Within rev-vdW-DF2, CH₃CH₂CH₂CH adsorbed on the N/Ti termination of TiN(100) is found to have a shortest C-N distance (adsorbate C, surface N) of 1.46 Å, a shortest C-Ti distance (adsorbate C, surface Ti) of 2.18 Å and a max. C-C bond length (adsorbate) of 1.53 Å.